DFT results

Calculations on the V_Sn (q = 0) defect in Ba3CaSn2 [Ibam, #72] (at the Sn-rich extreme) with r²SCAN yield an E_form of 2.7 eV.

Calculations on the V_Y (q = 0) defect in BiSi2Y5 [I4/mcm, #140] (Y-rich growth conditions, 4c site at fractional coordinates (0, 0, 0)) with r²SCAN yield an E_form of 1.4 eV.

Calculations on a neutral B vacancy in hP12-WB2 [P63/mmc] (site 2b at 0 0 0.25, B-rich) with r²SCAN yield an E_form of -0.7 eV.

Calculations on the V_C (q = 0) defect in cementite-type CCo3 (at the C-rich extreme) with r²SCAN yield an E_form of -0.6 eV.

With r²SCAN, we obtain for the V_Ag (q = 0) defect in Ag3As2Sr [C2/m, #12] (Wyckoff position 4i (0.31, 0, 0.56), Ag-rich limit) an E_form of 0.1 eV.

With r²SCAN, we obtain for a neutral Cu vacancy in famatinite Cu3SbS4 [I-42m] (site 2a at 0 0 0, Cu-rich) an E_form of 0.7 eV.

Calculations on the V_Ca (q = 0) defect in powellite (CaMoO4) (at the Ca-rich extreme) with r²SCAN yield an E_form of 11.3 eV.

Calculations on the V_La (q = 0) defect in Ca2LaSi4Zn4 [Immm, #71] (at the La-rich extreme) with r²SCAN yield an E_form of 4.0 eV.

Calculations on the V_Ga (q = 0) defect in Ga2Ir [Cmcm, #63] (8f (0, 0.44, 0.61), under gallium-rich growth conditions) with r²SCAN yield an E_form of 0.9 eV.

Calculations on a neutral O vacancy in SrZn(SeO3)2 [P21/c] (site 4e at 0.1 0.52 0.73, O-rich) with r²SCAN yield an E_form of 2.8 eV.

With r²SCAN, we obtain for the V_Ta (q = 0) defect in Ba3O12Ta4 [Im-3m, #229] (at the Ta-rich extreme) an E_form of 2.3 eV.

Calculations on the V_Al (q = 0) defect in Al9Sr5 [R-3m, #166] (Al-rich growth conditions, 6c site at fractional coordinates (0, 0, 0.38)) with r²SCAN yield an E_form of 1.4 eV.

Calculations on a neutral Ge vacancy in Zr3Ge [P42/n] (Ge-rich) with r²SCAN yield an E_form of 4.1 eV.

Calculations on the V_Ta (q = 0) defect in corundum-type Mg4O9Ta2 [P-3c1, #165] (at the Ta-rich extreme) with r²SCAN yield an E_form of 16.0 eV.

With r²SCAN, we obtain for a neutral Ca vacancy in Ca3TeO6 [P21/c] (site 2a at 0 0 0, Ca-rich) an E_form of 9.9 eV.

With r²SCAN, we obtain for the v_Na (q = 0) defect in Na3O3SV [R3c, #161] (at the Na-rich extreme) an E_form of 4.4 eV.